compound & space group & method & result \\
\hline
Y2Sc2CBi2 & I4/mmm & DFT-r2SCAN & mean net atomic charge of Y from Bader analysis 1.60 e; mean net atomic charge of Sc from Bader analysis 1.51 e; mean net atomic charge of C from Bader analysis -2.32 e; mean net atomic charge of Bi from Bader analysis -1.95 e \\
Ir4 Ni1 Rh4 & #139 & DFT-r2SCAN & mean net atomic charge of Ni from Bader analysis 0.30 e; mean net atomic charge of Rh from Bader analysis 0.04 e; mean net atomic charge of Ir from Bader analysis -0.12 e \\
Al8 La1 Mn4 & #139 & DFT-r2SCAN & mean net atomic charge of La from Bader analysis 1.26 e; mean net atomic charge of Mn from Bader analysis -0.84 e; mean net atomic charge of Al from Bader analysis 0.26 e \\
TiRuOsGe & F-43m & DFT-r2SCAN & mean net atomic charge of Ti from Bader analysis 1.48 e; mean net atomic charge of Ru from Bader analysis -0.63 e; mean net atomic charge of Os from Bader analysis -1.11 e; mean net atomic charge of Ge from Bader analysis 0.26 e \\
Bi2 Cs3 La1 S6 & #12 & r2SCAN+rVV10 & mean net atomic charge of Cs from Bader analysis 0.79 e; mean net atomic charge of La from Bader analysis 1.92 e; mean net atomic charge of Bi from Bader analysis 1.38 e; mean net atomic charge of S from Bader analysis -1.17 e \\
Nb2 Te1 & #12 & DFT-r2SCAN & mean net atomic charge of Nb from Bader analysis 0.43 e; mean net atomic charge of Te from Bader analysis -0.86 e \\
Al1 B1 C1 & #187 & DFT-r2SCAN & mean net atomic charge of Al from Bader analysis 0.87 e; mean net atomic charge of B from Bader analysis 1.93 e; mean net atomic charge of C from Bader analysis -2.80 e \\
Nb1 Rh2 & #62 & DFT-r2SCAN & mean net atomic charge of Nb from Bader analysis 1.40 e; mean net atomic charge of Rh from Bader analysis -0.70 e \\
Sr2MgAg3Ga4 & P-4m2 & DFT-r2SCAN & mean net atomic charge of Sr from Bader analysis 1.39 e; mean net atomic charge of Mg from Bader analysis 1.43 e; mean net atomic charge of Ag from Bader analysis -0.79 e; mean net atomic charge of Ga from Bader analysis -0.46 e \\
Fe1 Ni1 O9 P2 Zn1 & #62 & r2SCAN+U & mean net atomic charge of Zn from Bader analysis 1.47 e; mean net atomic charge of Ni from Bader analysis 1.50 e; mean net atomic charge of Fe from Bader analysis 2.02 e; mean net atomic charge of P from Bader analysis 3.88 e; mean net atomic charge of O from Bader analysis -1.42 e \\
Ru2 Sn1 Y5 & #140 & DFT-r2SCAN & mean net atomic charge of Y from Bader analysis 1.39 e; mean net atomic charge of Ru from Bader analysis -2.33 e; mean net atomic charge of Sn from Bader analysis -2.26 e \\
Au7 Ba2 Ga2 & #12 & DFT-r2SCAN & mean net atomic charge of Ba from Bader analysis 1.42 e; mean net atomic charge of Au from Bader analysis -0.58 e; mean net atomic charge of Ga from Bader analysis 0.61 e \\